When V4Y3O12 (P2_1, no. 4) is calculated with DFT (r2SCAN), the E_f is -3.14 eV per atom.